Calculated properties

formula  system  theory  remark  result
amorphous In-Ga mixed oxide with a molar In-to-Ga ratio of 2:1  Ga atom (bonded to 4 O at 1.84 to 1.95 Å), no defects, quench #2  LAK on r2SCAN geometries  such values missed their lab check; a learned potential made the glass  C_Q (e²qQ/h) of ⁷¹Ga 26.9 MHz
a-InGaZnO₄ at a low density of 4.75 g/cm³  Ga atom (neighbours O at 1.85, 1.90, 2.03 and 2.18 Å; H at 1.55 Å; nearest metal In at 2.87 Å; 1.55 Å from the defect) at interstitial H (charge -1; as H on metal; nearest metals Ga at 1.6 Å, In at 2.6 Å, Zn at 2.7 Å, In at 3.4 Å and Ga at 3.6 Å)  HSE06 on r2SCAN geometries  such values missed their lab check; a learned potential made the glass; usually not the lowest form at this charge  C_Q (e²qQ/h) of ⁷¹Ga -36.5 MHz; quadrupole asymmetry parameter η 0.24
amorphous phase of In-Ga-Zn-O with 1:2:1 cation stoichiometry  Ga atom (with a share of the trapped electrons; neighbours O at 1.84, 1.92 and 1.94 Å; nearest metal Ga at 2.47 Å; 1.61 Å from the defect) at an O vacancy (charge 0; the missing O was bonded to 3 Ga; nearest metals Ga at 1.6 Å, Ga at 1.6 Å, Ga at 2.4 Å, Ga at 3.2 Å and Zn at 3.4 Å)  r2SCAN  such values missed their lab check; a learned potential made the glass; the sign means little, as η is near 1  C_Q (e²qQ/h) of ⁷¹Ga -18.5 MHz; quadrupole asymmetry parameter η 0.90
amorphous In-Ga mixed oxide with a molar In-to-Ga ratio of 1:1  Ga atom (bonded to 4 O at 1.83 to 1.94 Å), no defects, quench #1  HSE06 on r2SCAN geometries  such values missed their lab check; a learned potential made the glass  C_Q (e²qQ/h) of ⁷¹Ga 13.3 MHz
amorphous phase of In-Ga-Zn-O with 3:2:1 cation stoichiometry  Ga atom (bonded to 4 O; 2.84 Å from the defect) at an O vacancy holding two H (charge 0; as two H on metals; the missing O was bonded to 2 In and 1 Zn; nearest metals In at 2.0 Å, Zn at 2.3 Å, In at 2.4 Å, Ga at 2.8 Å and Ga at 3.4 Å)  HSE06 on r2SCAN geometries  such values missed their lab check; a learned potential made the glass  C_Q (e²qQ/h) of ⁷¹Ga -18.6 MHz
amorphous In-Ga-Zn oxide (In:Ga:Zn = 2:3:1)  Ga atom (bonded to 5 O at 1.87 to 2.17 Å), defect-free, quenched sample 2  r2SCAN with semicore states  such values missed their lab check; a learned potential made the glass  C_Q (e²qQ/h) of ⁷¹Ga 20.7 MHz
amorphous phase of In-Ga-Zn-O with 4:2:3 cation stoichiometry  Ga atom (bonded to 5 O at 1.83 to 2.08 Å), no defects, quench #6  r2SCAN with semicore states  such values missed their lab check; a learned potential made the glass  C_Q (e²qQ/h) of ⁷¹Ga -14.7 MHz
amorphous phase of In-Ga-Zn-O with 2:2:1 cation stoichiometry  Ga atom (bonded to 4 O at 1.79 to 1.92 Å), no defects, quench #2  HSE06 on r2SCAN geometries  such values missed their lab check; a learned potential made the glass  C_Q (e²qQ/h) of ⁷¹Ga -23.2 MHz
amorphous phase of In-Ga-Zn-O with 1:3:2 cation stoichiometry  Ga atom (bonded to 4 O; 3.60 Å from the defect) at interstitial H (charge -1; as H on metal; nearest metals Zn at 1.7 Å, Zn at 2.1 Å, Ga at 2.5 Å, In at 3.2 Å and Zn at 3.4 Å)  HSE06 on r2SCAN geometries  such values missed their lab check; a learned potential made the glass; usually not the lowest form at this charge  C_Q (e²qQ/h) of ⁷¹Ga -23.9 MHz
amorphous phase of In-Ga-Zn-O with 2:1:2 cation stoichiometry  Ga atom (bonded to 4 O and 1 H; to 4 O without the defect; 1.76 Å from the defect) at interstitial H (charge -1; as H on metal; nearest metals Ga at 1.7 Å, Ga at 1.8 Å, In at 2.7 Å, Zn at 3.0 Å and Ga at 3.3 Å)  LAK on r2SCAN geometries  such values missed their lab check; a learned potential made the glass; usually not the lowest form at this charge; the sign means little, as η is near 1  C_Q (e²qQ/h) of ⁷¹Ga -13.1 MHz
amorphous Ga-Zn mixed oxide with a molar Ga-to-Zn ratio of 2:1  Ga atom (bonded to 4 O at 1.78 to 1.88 Å), no defects, quench #1  r2SCAN  such values missed their lab check; a learned potential made the glass  C_Q (e²qQ/h) of ⁷¹Ga -18.4 MHz; quadrupole asymmetry parameter η 0.85
Ga₂O₃ in the amorphous state  Ga atom (bonded to 5 O; to 4 O without the defect; 3.35 Å from the defect) at an O vacancy (charge 0; the missing O was bonded to 3 Ga; nearest metals Ga at 1.2 Å, Ga at 1.9 Å, Ga at 2.5 Å, Ga at 3.3 Å and Ga at 3.4 Å)  HSE06 on r2SCAN geometries  such values missed their lab check; a learned potential made the glass; includes a lasting rearrangement of the glass  C_Q (e²qQ/h) of ⁷¹Ga 8.6 MHz
amorphous phase of In-Ga-Zn-O with 2:1:3 cation stoichiometry  Ga atom (bonded to 4 O; 3.30 Å from the defect) at interstitial H (charge +1; as a hydroxyl; nearest metals Zn at 2.3 Å, In at 2.3 Å, Zn at 2.4 Å, Ga at 2.7 Å and Zn at 3.0 Å)  LAK on r2SCAN geometries  such values missed their lab check; a learned potential made the glass  C_Q (e²qQ/h) of ⁷¹Ga 16.7 MHz
amorphous In-Ga mixed oxide with a molar In-to-Ga ratio of 1:5  Ga atom (bonded to 5 O at 1.90 to 1.98 Å), no defects, quench #2  r2SCAN  such values missed their lab check; a learned potential made the glass  C_Q (e²qQ/h) of ⁷¹Ga 22.8 MHz; quadrupole asymmetry parameter η 0.55
amorphous In-Ga mixed oxide with a molar In-to-Ga ratio of 3:1  Ga atom (bonded to 4 O at 1.82 to 1.86 Å) (the lower in coupling of 2 such), no defects, quench #4  r2SCAN  such values missed their lab check; a learned potential made the glass  C_Q (e²qQ/h) of ⁷¹Ga 9.2 MHz; quadrupole asymmetry parameter η 0.54
amorphous phase of In-Ga-Zn-O with 3:1:2 cation stoichiometry  Ga atom (bonded to 5 O; 3.90 Å from the defect) at an O vacancy holding one H (charge -1; as H on metal; the missing O was bonded to 3 In and 1 Zn; nearest metals In at 1.7 Å, In at 2.1 Å, In at 2.5 Å, In at 2.7 Å and Zn at 3.7 Å)  HSE06 on r2SCAN geometries  such values missed their lab check; a learned potential made the glass; it may ionize in a larger cell; metals trap two of the electrons, and in HSE06 such forms are almost never as stable as charge +1  C_Q (e²qQ/h) of ⁷¹Ga -20.9 MHz
amorphous Ga-Zn mixed oxide with a molar Ga-to-Zn ratio of 5:1  Ga atom (neighbours O at 1.88, 1.91, 2.04 and 2.07 Å; H at 1.59 Å; nearest metal Ga at 2.90 Å; 1.58 Å from the defect) at an O vacancy holding one H (charge -1; as H on metal; the missing O was bonded to 3 Ga; nearest metals Ga at 1.5 Å, Ga at 1.7 Å, Ga at 1.9 Å, Ga at 3.3 Å and Ga at 3.5 Å)  HSE06 on r2SCAN geometries  such values missed their lab check; a learned potential made the glass; metals trap two of the electrons, and in HSE06 such forms are almost never as stable as charge +1  C_Q (e²qQ/h) of ⁷¹Ga -23.9 MHz; quadrupole asymmetry parameter η 0.70
amorphous phase of In-Ga-Zn-O with 5:1:6 cation stoichiometry  Ga atom (neighbours O at 1.85, 1.86 and 1.87 Å; H at 1.63 Å; nearest metal In at 3.02 Å; 1.63 Å from the defect) at an O vacancy holding one H (charge +1; as H on metal; the missing O was bonded to 1 In, 1 Ga and 1 Zn; nearest metals Zn at 1.8 Å, Ga at 2.0 Å, In at 2.7 Å, Zn at 3.3 Å and Zn at 3.4 Å)  HSE06 on r2SCAN geometries  such values missed their lab check; a learned potential made the glass  C_Q (e²qQ/h) of ⁷¹Ga -13.9 MHz; quadrupole asymmetry parameter η 0.62
amorphous In-Ga mixed oxide with a molar In-to-Ga ratio of 1:2  Ga atom (bonded to 4 O; 3.84 Å from the defect) at an O vacancy (charge +2; the missing O was bonded to 1 In and 2 Ga; nearest metals Ga at 2.1 Å, In at 2.1 Å, Ga at 2.2 Å, Ga at 2.6 Å and Ga at 3.4 Å)  r2SCAN  such values missed their lab check; a learned potential made the glass; includes a lasting rearrangement of the glass  C_Q (e²qQ/h) of ⁷¹Ga 21.3 MHz; quadrupole asymmetry parameter η 0.52
amorphous phase of In-Ga-Zn-O with 1:3:6 cation stoichiometry  Ga atom (with a share of the trapped electrons; neighbours O at 1.84, 1.87 and 1.93 Å; nearest metal Ga at 2.37 Å; 5.21 Å from the defect) at an O vacancy holding one H (charge -1; as H on metal; the missing O was bonded to 1 Ga and 3 Zn; nearest metals Ga at 1.8 Å, Zn at 1.9 Å, Zn at 2.2 Å, Zn at 2.6 Å and Zn at 3.3 Å)  r2SCAN  such values missed their lab check; a learned potential made the glass; metals trap two of the electrons, and in HSE06 such forms are almost never as stable as charge +1; the sign means little, as η is near 1  C_Q (e²qQ/h) of ⁷¹Ga 17.3 MHz; quadrupole asymmetry parameter η 0.92